Computed values

Q: What does r2SCAN give for the Mo-N pair (Mo on Ru's site and interstitial N) in hexagonal elemental ruthenium [No. 194] (96-site supercell, 3.63 Å apart, sharing 2 host neighbours, N beside 6 Ru)?
A: The minimum N-Ru distance is 1.99 angstrom.